DFT results

Task: estimate the transition-state theory on r2SCAN+rVV10 result for the reaction O-H* + HfCpCl3 → O-HfCl3* + CpH (HfCpCl3 = trichloro(cyclopentadienyl)hafnium) at a full inhibitor layer of acetylacetone (enol) (bound by Hacac + OH* → C5H7O2* + H2O; 3.3 per nm²), less one molecule per cell, on amorphous HfO$_{2}$ with 6.7×10¹⁴ OH/cm² (surface cell area 1.19 nm², p = 10 Pa) (remark: not checked against measurements; one patch of a glass that a learned potential made; with estimated vibrations).
Answer: log10 of the site-normalised net rate (s⁻¹) at 150 °C, parallel reactions not considered -11.8, log10 of the site-normalised net rate (s⁻¹) at 250 °C, parallel reactions not considered -10.0 and log10 of the site-normalised net rate (s⁻¹) at 350 °C, parallel reactions not considered -8.7

Task: estimate the transition-state theory on optB88-vdW//r2SCAN+rVV10 result for the reaction Ru(EtCp)2 → C14H17Ru* + H* (by C-H scission, on the surface's metal atoms; Ru(EtCp)2 = bis(ethylcyclopentadienyl)ruthenium) at a full inhibitor layer of diethyl disulfide (bound by Et2S2 → 2 C2H5S*; 2.8 per nm²), less one molecule per cell, on bare TiN(100) (1.78 nm² cell, gas at 10 Pa) (remark: not checked against measurements; assumes that the H is carried off; other bonds change too; with estimated vibrations).
Answer: log10 of the site-normalised net rate (s⁻¹) at 150 °C, parallel reactions not considered -13.4, log10 of the site-normalised net rate (s⁻¹) at 250 °C, parallel reactions not considered -11.0 and log10 of the site-normalised net rate (s⁻¹) at 350 °C, parallel reactions not considered -9.4